Crystal & Symmetry & Case & Functional & Remark & Result \\
\hline
La$_2$O$_3$(0001) (hexagonal, hydroxylated, 10.0 OH/nm²) & - & F atom (bonded to Mo, and to 2 La of the surface) of intact adsorbed MoF6, coverage = 0.83/nm2 & r2SCAN ΔSCF on r2SCAN+rVV10 geometries & not checked against measurements; one of several forms of this termination; the surface is metastable, as it has a lower form; a bond of the surface opens; a little less sure, as it converged slowly & F 1s binding energy minus that of F bonded to Mo in gaseous MoF$_6$ -4.95 eV; final-state term of ΔBE(F 1s) vs. gas-phase MoF$_6$ (reference F bonded to Mo) -1.18 eV \\
clean NiSi(010) slab (Miller indices referred to the Pnma cell with b shortest) & - & Cl atom (in Cl4W; bonded to W) of reacted WCl5 (split into Cl4W (on Ni and Si) and Cl (on Si)), coverage = 0.89/nm2 & r2SCAN ΔSCF on r2SCAN+rVV10 geometries & not checked against measurements; the thin slab distorts; the surface is metastable, as it has a lower form; other products may be lower; a charge-transfer final state, so the main line may lie higher & ΔBE(Cl 2p3/2) vs. Cl bonded to H in HCl(g) (adsorbate-free surface work function Φ added) -4.36 eV; electronic relaxation part of the work-function-corrected chlorine 2p3/2 XPS shift vs. Cl attached to H in HCl vapour (Φ of the adsorbate-free surface added) -3.85 eV \\
O vacancy capturing one H in amorphous In-Sb-O (In:Sb = 5:1) & - & site-averaged & hybrid DFT (HSE06) & a learned potential made the glass; not checked against measurements; the RPA puts such levels lower in energy; some of its traps are shallow in r2SCAN, and may ionise in a larger cell & (1+/1-) charge transition level below the CBM -0.81 eV; E$_c$ − E(+1/-1), both charge states taken after any downhill hop -1.15 eV \\
O diffusion along the coincidence interface of Ru(0001) with Ti-terminated TiN(111) & - & lattices matched 16:13 by surface cells, in-plane rotation 13.9°, TiN lattice strained to fit by 0.3% and 0.3% & RPBE & the same calculation in r2SCAN missed its lab check; an idealized interface & energy of substitutional O relative to the lowest-energy O configuration there 1.20 eV; ΔE(O_i) relative to the most stable O state there 0.00 eV \\
AlN(10-10), with one OH on each top Al and one H on each top N & - & Ti atom (in C6H18N3Ti; bonded to 3 N, and to O of the surface) of the adsorbed product of the step O-H* + Ti(NMe2)4 → O-Ti(NMe2)3* + HNMe2, coverage 1.08 per nm² & r2SCAN on r2SCAN+rVV10 geometries & the surface is metastable, as it has a lower form; the product may have lower forms & Ti Bader charge (ground state) 2.09 e; final-state Bader charge of Ti, including the core-hole charge 1.83 e; number of electrons gained by the adsorbate on core-hole formation from Bader analysis, which overestimates the charge transfer 0.30 \\
Mo & Im-3m & randomly placed Sn atoms on Mo sites, 3.0 per 100 lattice sites & DFT (PBEsol) & - & minimum interatomic distance r$_{min}$ for Sn-Sn pairs 2.88 Å; minimum Sn–Mo nearest-neighbor distance 2.72 Å; minimum interatomic distance r$_{min}$ for Mo-Mo pairs 2.58 Å \\
Zn(C$_2$H$_5$)$_2$(a) + WCl$_5$(a) → Zn(C$_2$H$_5$)$_2$Cl(a) + WCl$_4$(a) on a W(110) surface & - & - & harmonic transition-state theory on RPBE//rev-vdW-DF2 & only an estimate, as no saddle converged & log₁₀(k$_1$/s⁻¹), forward step, per site with θ = 1 for each adsorbed reactant, T = 200 °C 5.6; log₁₀(k$_1$/s⁻¹), forward step, per site with θ = 1 for each adsorbed reactant, T = 300 °C 6.7; log₁₀(k$_1$/s⁻¹), forward step, per site with θ = 1 for each adsorbed reactant, T = 400 °C 7.5 \\
GaSb (F-43m) with Sn replacing 3.12% of the Ga atoms (5.5×10²⁰ cm⁻³) & - & neutral dopant in a periodic supercell, lattice parameters fixed at undoped r2SCAN+rVV10 values, -43m site symmetry & DFT (r2SCAN) & not checked against measurements & mean radius R$_1$ of the first coordination shell of Sn 2.806 Å; off-centre displacement of tin 0.00 Å; mean NN distance d$_{NN}$ of the replaced atom (undoped host) 2.643 Å \\
cubic BN & - & Si$_\text{B}$-C$_\text{B}$ associate, charge state 0 & DFT (r2SCAN) & such values missed their lab check & initial-state chemical shift of the nitrogen 1s binding energy for one atom 1.3 Å from the centre of the defect, referenced to the perfect lattice 0.61 eV; nitrogen 1s initial-state chemical shift in binding energy, referenced to the perfect lattice and averaged over the 2 atoms in the lower-valued of 2 distinct sets lying 2.0 Å from the centre of the defect 0.10 eV; initial-state N 1s core-level binding energy shift relative to the pristine crystal, averaged over 2 atoms at 2.0 Å from the defect center (higher value of 2 inequivalent site types at that distance) 1.01 eV; initial-state chemical shift of the nitrogen 1s binding energy for one atom 2.5 Å from the centre of the defect, referenced to the perfect lattice 0.17 eV; initial-state chemical shift of the nitrogen 1s binding energy for one atom 2.6 Å from the centre of the defect, referenced to the perfect lattice 0.14 eV; initial-state chemical shift of the nitrogen 1s binding energy for one atom 3.1 Å from the centre of the defect, referenced to the perfect lattice -2.47 eV \\
amorphous Ta$_{36}$Al$_{54}$C$_{10}$ (a-Ta$_{36}$Al$_{54}$C$_{10}$) & - & melt-quench model & r2SCAN on PBEsol geometries & a learned potential made the glass & total DOS per atom at the Fermi energy 0.40 states/(eV atom) \\
sinoite (N$_2$OSi$_2$) & - & P$_\text{Si}$-B$_\text{Si}$ associate, charge -1, spin 1/2, about C1 symmetry, nucleus: Si with 1 O at 1.63 Å and 3 N at 1.71 to 1.74 Å, 3.16 Å from the atom with the most spin & hybrid DFT (HSE06) & this charge is never the stable one; the isotropic part lacks core polarization & smallest-magnitude principal value of the ²⁹Si hyperfine tensor -57.1 MHz; intermediate-magnitude principal value of the ²⁹Si hyperfine tensor -57.4 MHz; ²⁹Si A-tensor eigenvalue of greatest magnitude -68.0 MHz \\
interstitial Na in amorphous GeS$_2$ & - & E$_F$ halfway between the valence and conduction band edges & PBEsol on r2SCAN geometries & not checked against measurements; a learned potential made the glass; the cell was lower at charge 0, which isn't counted; the guest binds to a flaw of the glass in some cells & preferred charge state 1 e \\